First-principles data

rev-vdW-DF2 predicts that Sc₂CuAl₃ [#8] has a density of states within about 0.2 eV of the Fermi energy of 0.662 states/eV per atom.
optB88-vdW predicts that Ta3Rh5 [Cmmm] (-0.8% biaxial strain in the (001) plane) has a density of states within about 0.2 eV of the Fermi energy of 0.804 states/eV per atom.
DFT (PBEsol) predicts that V₃Nb₅ [#123] has a density of states within about 0.2 eV of the Fermi energy of 1.620 states/eV per atom.
DFT-LDA gives TaV3CN [Cm] (remark: doubtful: the cells may differ in a second way, such as a distortion that only some of them made, so their differences needn't come from the stated change) a density of states within about 0.2 eV of the Fermi energy of 0.558 states/eV per atom.
r2SCAN meta-GGA gives Pd₂Ni [#139] a density of states within about 0.2 eV of the Fermi energy of 0.894 states/eV per atom, an average Fermi velocity of 4.054 10⁵ m/s, a spin polarization ratio near the Fermi energy of -73.26 % and a maximum spin magnetic moment on a single atom of 1.070 Bohr magnetons.
HSE06 hybrid DFT predicts that ZrSe [#187] (fixed ZrTe cell) has a density of states within about 0.2 eV of the Fermi energy of 0.080 states/eV per atom.
HSE06 hybrid DFT predicts that PdIn [Pm-3m] (+2% biaxial strain in the (111) plane) has a density of states within about 0.2 eV of the Fermi energy of 0.270 states/eV per atom, an average Fermi velocity of 12.83 10⁵ m/s, an E_strained − E_unstrained of 10.24 meV/atom and a mean in-plane normal stress in the tension-positive convention of 4.200 GPa.
r2SCAN meta-GGA gives YIrSi₃ [#107] a density of states within about 0.2 eV of the Fermi energy of 0.253 states/eV per atom.